When Al₄AsS₃ [I4/mmm, No. 139] is calculated with DFT-PBEsol, the density of states within about 0.4 eV of the Fermi level is 0.315 states/eV per atom, the shear modulus (Hill average) is 37.31 GPa, the Young's modulus (Hill average) is 97.72 GPa, the elastic constant C11 is 165.9 GPa, the elastic constant C12 is 44.07 GPa and the elastic constant C13 is 45.82 GPa.

When Ta4Te5Se3 [Cm] is calculated with SOGGA, the density of states within about 0.4 eV of the Fermi level is 0.539 states/eV per atom.

We ran DFT-r2SCAN on TaMo2Cu6Al3 [Cmmm] and found that its density of states within about 0.4 eV of the Fermi level is 0.354 states/eV per atom, its highest zone-centre vibration of the computed cell is 367.6 cm⁻¹ and its energy of mixing from TaCu2Al and MoCu2Al in the P4/mmm structure is -16.79 meV/atom.

We ran SCAN on Nb₄S₃Se₂Te₃ [P3m1, No. 156] and found that its density of states within about 0.4 eV of the Fermi level is 0.761 states/eV per atom.

When CoFeCaSiP [Imm2, No. 44] is calculated with rev-vdW-DF2, the density of states within about 0.4 eV of the Fermi level is 0.526 states/eV per atom and the energy of mixing from CaCo2SiP and CaFe2SiP in the I4mm structure is -20.38 meV/atom.

When RhRu₃Mo₂Si₂ [I4mm, No. 107] is calculated with r2SCAN+SOC, the density of states within about 0.4 eV of the Fermi level is 0.452 states/eV per atom.

When AuAgRh₂Hf₈ [I4/mmm, No. 139] is calculated with DFT-PBEsol, the density of states within about 0.4 eV of the Fermi level is 0.614 states/eV per atom.

We ran DFT-PBEsol on IrLa₂Ca₂ [P4/mmm, No. 123] and found that its density of states within about 0.4 eV of the Fermi level is 0.942 states/eV per atom and its highest zone-centre vibration of the computed cell is 225.6 cm⁻¹.

We ran DFT-r2SCAN on Ga₂In₂Mg₄SrBa [Amm2, No. 38] and found that its density of states within about 0.4 eV of the Fermi level is 0.487 states/eV per atom, its highest zone-centre vibration of the computed cell is 230.1 cm⁻¹ and its energy of mixing from BaMg2InGa and SrMg2InGa in the I4mm structure is 3.067 meV/atom.

When Zr6CO5 [P4/mmm] is calculated with r2SCAN+rVV10, the density of states within about 0.4 eV of the Fermi level is 0.307 states/eV per atom.

We ran TM on spinel Ti₂MgO₄ ((110) biaxial strain, ε∥ = +3%, ε⊥ = 0) and found that its density of states within about 0.4 eV of the Fermi level is 0.658 states/eV per atom, its energy relative to the unstrained cell is 22.23 meV/atom and its mean in-plane stress, positive in tension is 10.75 GPa.

We ran optB88-vdW on ZrTaC2 [P4mm] and found that its density of states within about 0.4 eV of the Fermi level is 0.280 states/eV per atom.

We ran rVV10 on Co₂CaSi₂ [I4/mmm, No. 139] and found that its density of states within about 0.4 eV of the Fermi level is 0.539 states/eV per atom.

We ran DFT-PBEsol on lanthanum trialuminide (LaAl₃) [R3̄m, No. 166] and found that its density of states within about 0.4 eV of the Fermi level is 0.564 states/eV per atom and its energy relative to the P63/mmc structure is 47.94 meV/atom.

We ran HSE06+D3(BJ) on Nb₄S₃Se₅ [P3m1, No. 156] (uniaxial strain ε = +1.2% along [11̄00]) and found that its density of states within about 0.4 eV of the Fermi level is 0.607 states/eV per atom, its energy relative to the unstrained cell is 1.497 meV/atom and its uniaxial stress, positive in tension is 1.963 GPa.

We ran DFT-PBEsol on W₂V₃Nb [P3m1, No. 156] and found that its density of states within about 0.4 eV of the Fermi level is 1.122 states/eV per atom, its shear modulus (Hill average) is 54.69 GPa, its Young's modulus (Hill average) is 152.1 GPa, its highest zone-centre vibration of the computed cell is 287.4 cm⁻¹, its energy of mixing from V2W and Nb2W in the P-3m1 structure is 31.15 meV/atom and its Poisson's ratio (Hill average) is 0.391.

When Ti2CN [P3m1] is calculated with optB88-vdW, the density of states within about 0.4 eV of the Fermi level is 0.316 states/eV per atom.

When ZrYSb [P4/nmm, No. 129] is calculated with GAM, the density of states within about 0.4 eV of the Fermi level is 0.842 states/eV per atom.

We ran DFT-r2SCAN on Zr2PbO2 [I4/mmm] and found that its density of states within about 0.4 eV of the Fermi level is 0.433 states/eV per atom.

When GaSc₃Si₂ [Immm, No. 71] is calculated with optB86b-vdW, the density of states within about 0.4 eV of the Fermi level is 0.554 states/eV per atom.

We ran rVV10 on niobium dioxide (NbO₂) [Cm, No. 8] and found that its density of states within about 0.4 eV of the Fermi level is 0.502 states/eV per atom.

When AlIr₂YCa [C2, No. 5] is calculated with PBEsol+U, the density of states within about 0.4 eV of the Fermi level is 0.490 states/eV per atom.

When Cu₃C [R3̄c, No. 167] is calculated with DFT-PBEsol, the density of states within about 0.4 eV of the Fermi level is 0.494 states/eV per atom, the elastic constant C11 is 144.7 GPa, the elastic constant C12 is 130.0 GPa, the elastic constant C13 is 118.2 GPa, the elastic constant C33 is 158.2 GPa and the elastic constant C44 is 22.36 GPa.

We ran DFT (LDA) on ZnAu₄Hf [P1̄, No. 2] and found that its density of states within about 0.4 eV of the Fermi level is 0.319 states/eV per atom.

We ran DFT-r2SCAN on HfNb3S8 [C2/m] and found that its density of states within about 0.4 eV of the Fermi level is 0.491 states/eV per atom.

When V₄Te₇Se [P3m1, No. 156] is calculated with HSE06+D3(BJ) (remark: doubtful: the cells may differ in a second way, such as a distortion that only some of them made, so their differences needn't come from the stated change), the density of states within about 0.4 eV of the Fermi level is 0.287 states/eV per atom.

We ran DFT-r2SCAN on Au₅AgPtCd [Immm, No. 71] and found that its density of states within about 0.4 eV of the Fermi level is 0.306 states/eV per atom, its highest zone-centre vibration of the computed cell is 162.7 cm⁻¹ and its energy of mixing from Pt2AgAu5 and Cd2AgAu5 in the I4/mmm structure is -3.790 meV/atom.

When 4Hb-tantalum disulfide is calculated with rVV10, the density of states within about 0.4 eV of the Fermi level is 0.545 states/eV per atom.

We ran MN12-L on PtIrTi₂Ge₂ [P4̄m2, No. 115] and found that its density of states within about 0.4 eV of the Fermi level is 0.843 states/eV per atom.

When Hf2NbTe6 [P-31m] is calculated with DFT (LDA), the density of states within about 0.4 eV of the Fermi level is 0.545 states/eV per atom.

We ran DFT-HSE06 on HfNb2Ru3N6 [P312] and found that its density of states within about 0.4 eV of the Fermi level is 0.303 states/eV per atom.

When GaMoNbTi [Cmm2, No. 35] is calculated with MS-PBEl, the density of states within about 0.4 eV of the Fermi level is 0.507 states/eV per atom.